Simulation summary

We ran r²SCAN on Ga<sub>2</sub>Pt<sub>2</sub>PdY (P-3m1, trigonal) and found that its Ga 4s orbital occupancy per atom is 1.2, its barycentre of the filled part of the Ga 4s band referenced to the Fermi energy is -7.14 eV, its Ga 4p orbital occupancy per atom is 2.2 and its barycentre of the filled part of the Ga 4p band referenced to the Fermi energy is -3.76 eV. When GaZrCu<sub>2</sub> (Fm-3m, cubic) is calculated with r²SCAN, the ⟨q<sub>Bader</sub>⟩(Cu) is -0.63 e, the ⟨q<sub>Bader</sub>⟩(Zr) is 1.48 e and the ⟨q<sub>Bader</sub>⟩(Ga) is -0.22 e. We ran HSE on IrAs3O9 (P-1) and found that its calculated direct band gap is 2.68 eV, its calculated band gap with SOC is 2.41 eV and its calculated SOC-corrected minimum direct gap is 2.49 eV. When Ba3SrF8 (I4/mmm) is calculated with r²SCAN, the Ba 5p orbital occupancy per atom is 5.9, the Ba 5p-band center vs. VBM (occupied states) is -8.08 eV, the F 2p orbital occupancy per atom is 5.8 and the F 2p-band center vs. VBM (occupied states) is -0.69 eV. We ran r²SCAN on Cu<sub>3</sub>Pt<sub>8</sub>B<sub>2</sub> (C2/m, monoclinic) and found that its CIELAB lightness is 81, its a* is 0.00, its CIELAB yellow-blue coordinate b* is 4 and its CIE 1976 a,b chroma is 4. When Nb<sub>3</sub>Hf (Cmcm, orthorhombic) is calculated with r²SCAN, the avg. Bader vol. (Hf) is 17.2 Å^3 and the avg. Bader vol. (Nb) is 19.6 Å^3. When LaMg4Ga2 (Cmmm) is calculated with r²SCAN, the unscreened plasma frequency is 4.70 eV, the √⟨v_F²⟩ is 6.81 ×10⁵ m/s, the interconnect figure of merit ρλ is 16.5 ×10⁻¹⁶ Ω m², the min. plasma freq. is 4.55 eV, the largest principal plasma frequency is 4.94 eV and the ρ × λ (best axis) is 15.4 ×10⁻¹⁶ Ω m². When nickel trialuminide (Cmcm, orthorhombic) is calculated with r²SCAN, the avg. Bader vol. (Ni) is 27.7 Å^3 and the avg. Bader vol. (Al) is 10.0 Å^3. We ran r²SCAN on GaNiGe (F-43m, cubic) and found that its calculated band-gap energy is 0.00 eV. When Bi<sub>2</sub>Ge<sub>2</sub>O<sub>7</sub> (C2/m, monoclinic) is calculated with r²SCAN, the effective electron mass at 19° to the a direction is 0.40 mₑ, the electron effective mass along [010] is 0.50 mₑ and the electron effective mass at 19° from the normal to the ab plane is 0.89 mₑ. When Ir<sub>3</sub>Co<sub>3</sub>Nb<sub>2</sub> (Pm, monoclinic) is calculated with r²SCAN, the single-crystal elastic constant C46 is 0.7 GPa. When Pt<sub>3</sub>Ni (C2/m, monoclinic) is calculated with r²SCAN, the Ni 3d partial density of states at the Fermi level per eV per Ni atom is 0.58 and the Pt 5d partial density of states at the Fermi level per eV per Pt atom is 0.86. We ran r²SCAN on Al<sub>2</sub>Y<sub>13</sub> (P-1, triclinic) and found that its average volume per atom is 30.9 Å^3/atom. When FeMnYB<sub>2</sub> (I-4m2, tetragonal) is calculated with r²SCAN, the CIELAB lightness is 73, the a* is 4, the CIELAB yellow-blue coordinate b* is 3 and the CIE 1976 a,b chroma is 5. When InHfSc<sub>2</sub>C (P4/mmm, tetragonal) is calculated with r²SCAN, the E<sub>f</sub> is -0.73 eV per atom. When Ga<sub>2</sub>PdMg (Cmcm, orthorhombic) is calculated with r²SCAN, the Pd–Ga nearest-neighbor distance is 2.58 Å and the Mg–Pd nearest-neighbor distance is 2.65 Å. We ran r2SCAN with spin–orbit coupling on ThTl<sub>2</sub>As<sub>2</sub>O<sub>6</sub> (C2/m, monoclinic) and found that its SOC-induced valence-band spin splitting is 0.00 meV, its spin-splitting coefficient α<sub>VB</sub> is 0.00 eV Å, its conduction-band spin splitting Δ<sub>c</sub> is 0.00 meV and its CB spin-splitting coefficient α is 0.00 eV Å. When Al<sub>20</sub>Ti<sub>2</sub>Y (Fd-3m, cubic) is calculated with r²SCAN, the avg. Bader vol. (Y) is 15.8 Å^3, the avg. Bader vol. (Ti) is 11.4 Å^3 and the avg. Bader vol. (Al) is 17.4 Å^3. When Cr<sub>2</sub>CoCeO<sub>8</sub> (Cm, monoclinic) is calculated with r2SCAN+U, the average electron effective mass is 5.60 mₑ. We ran r²SCAN on LaCsGe<sub>2</sub>O<sub>6</sub> (C2/c, monoclinic) and found that its energy offset between the first and second valence bands is 0.00 eV. We ran r²SCAN on BiSO<sub>4</sub>F (Pnma, orthorhombic) and found that its ⟨q<sub>Bader</sub>⟩(Bi) is 2.28 e, its ⟨q<sub>Bader</sub>⟩(S) is 4.10 e, its ⟨q<sub>Bader</sub>⟩(O) is -1.41 e and its ⟨q<sub>Bader</sub>⟩(F) is -0.76 e. We ran HSE on K<sub>2</sub>GeOS<sub>2</sub> (C2/m, monoclinic) and found that its calculated direct band gap is 4.26 eV and its calculated band gap with SOC is 4.13 eV. We ran r²SCAN on Zn<sub>2</sub>PtIr<sub>2</sub>MgY<sub>3</sub> (Amm2, orthorhombic) and found that its average volume per atom is 19.6 Å^3/atom. We ran HSE on ZrNaCs<sub>2</sub>Br<sub>6</sub> (Fm-3m, cubic) and found that its calculated direct band gap is 1.46 eV.